Computed values

Crystal, Symmetry, System, Functional, Remark, Surface energy γ [J/m²], experiment
Li2GaAlO4(010) slab, C2/m, 7.2 Å thick, PBEsol+D3(BJ), doubtful: it includes the strain energy of another functional's geometry, 2.40, -
BeSnP2, I-42d, "(110) surface, 9.5 Å film", GGA-PBE, doubtful: it includes the strain energy of another functional's geometry, 0.95, -
CoNiAl(11-20) slab, P3m1, 3.9 Å thick, EAM (force field), -, 2.90, -
In2Ga2AlP5(11-20) slab, R3m, 8.0 Å thick, r²SCAN, doubtful: it includes the strain energy of another functional's geometry, 0.77, -
rock-salt SrS(001) slab, -, 12.0 Å thick, GGA-PBEsol, -, 0.44, -
Cu2Sb-type MnAlGe(100) slab, P4/nmm, 7.7 Å thick, SevenNet-l3i5 (machine-learned potential), -, 1.26, -
MnSbS2Br, C2/m, "(010) surface, 3.8 Å film", GGA-PBEsol, -, 0.25, -
WC-type VN(11-20) slab, P-6m2, 8.2 Å thick, PET-OMAD-S (machine-learned potential), -, 3.39, -
PbZrS3, Pnma, "(010) surface, 3.7 Å film", DFT-LDA, -, 0.50, -
Zr2NiP(010) slab, P21/m, 5.5 Å thick, GGA-PBE, -, 1.97, -
Ni3Sn(100) slab, Pmmn, 8.4 Å thick, r²SCAN, doubtful: it includes the strain energy of another functional's geometry, 1.56, -
ordered Ga0.4Al0.6Sb(11-20) slab, R3m, 6.6 Å thick, GGA-PBE, -, 0.52, -
body-centered cubic W(111) slab, -, 4.6 Å thick, AM05, doubtful: it includes the strain energy of another functional's geometry, 3.82, "W (bcc, Im-3m): mean surface energy = 2.8 J/m²"
α-PbO2-type SnO2, Pbcn, "(001) surface, 10.5 Å film", GGA-PBEsol, -, 1.58, -
Ga2Al3As5, R3m, "(11-20) surface, 4.1 Å film", DFT-LDA, doubtful: it includes the strain energy of another functional's geometry, 0.71, -
B2 AlPd, Pm-3m, "(110) surface, 8.6 Å film", PET-OMat-S (machine-learned potential), -, 1.07, -
ordered Ge0.5Si0.5O2(100) slab, Pmn21, 8.4 Å thick, GGA-PBE, doubtful: it includes the strain energy of another functional's geometry, 1.94, -
FeNi2(110) slab, I4/mmm, 3.6 Å thick, SevenNet-l3i5 (machine-learned potential), -, 1.61, -
ordered GaAs0.5Sb0.5(010) slab, Pmc21, 7.3 Å thick, vdW-DF-cx, doubtful: it includes the strain energy of another functional's geometry, 0.55, -
Ti2PtPdSi2, Pmn21, "(100) surface, 5.7 Å film", PET-OMat-S (machine-learned potential), -, 2.08, -
ordered Ga0.5Al0.5P(11-20) slab, R3m, 7.7 Å thick, GGA-PBEsol, -, 0.93, -
ordered Zr0.5Ti0.5O2(001) slab, C2/m, 6.5 Å thick, PET-MAD-S 1.6 (machine-learned potential), -, 1.27, -
Al2GaP2As, P3m1, "(11-20) surface, 7.9 Å film", CHGNet 0.3.0+D3(BJ) (machine-learned potential), -, 0.70, -
TiCuAl4, P4/nmm, "(100) surface, 8.1 Å film", GGA-PBE, -, 0.58, -